Simulation summary

YNi₄In(100) slab (F4̄3m, No. 216) | RPBE (remark: on (100), next to Ni and Y) | RPBE dissociative adsorption energy of NH₃ (adjacent fragments): -0.92 eV
Sm₂HfN₃(101̄2) slab (P3̄m1, No. 164) | RPBE (remark: on (10−12), N next to Hf and Sm, H to N) | RPBE dissociative adsorption energy of NH₃ (adjacent fragments): -0.59 eV
HfSi(111) slab (Cmcm, No. 63) | RPBE (remark: on (111), nearest to Hf) | RPBE dissociative adsorption energy of NH₃ (adjacent fragments): -0.44 eV
ZrNb₂C₃(010) slab (Immm, No. 71) | RPBE (remark: on (010), N next to Zr, H to C) | RPBE dissociative adsorption energy of NH₃ (adjacent fragments): 0.26 eV